Calculated properties

Within HSE06 hybrid DFT, a regular Si-Si bond with added 2 H near the interface of SiO2 on Si(001) (model 2) (distance from interface 1 into the Si: 1.9 Å) (remark: one site in one model; shallow levels aren't counted; the defect moves or rebonds away from this site) is found to have a single stable charge state over the full range of EF in the Si gap of 0.00 e.